Calculated properties

Pd$_2$AuH$_2$ (I4/mmm), element: H
functional: PET-OMAD, harmonic (on a structure that the potential relaxed and DFT didn't)
lowest Γ-point optical phonon frequency from a machine-learned potential (negative if imaginary): 78 cm-1
ML-potential frequency of the top Gamma-point phonon excluding the LO shift: 603 cm-1
lowest phonon frequency at cell-doubling wavevectors from a machine-learning potential (negative if imaginary): 39 cm-1
largest imaginary phonon frequency from a machine-learning potential (given as negative, 0 if none): 0 cm-1
MLIP maximum phonon frequency: 725 cm-1
average phonon frequency from a machine-learning interatomic potential: 241 cm-1